DFT results

According to r²SCAN+rVV10, a gain peak (mostly the antisymmetric deformation of CH3 bonded to N) in the infrared difference spectrum (after less before, reacting groups only, field normal to the surface, 20 cm-1 line width) of the step SiMe3(NMe2) → SiMe3* + NMe2* on bare Cu(100) (1.0 nm² cell) (remark: not checked against measurements; the product may have lower forms) has an infrared intensity gained (per cell, as that of one line of the same height) of 2.6 km/mol.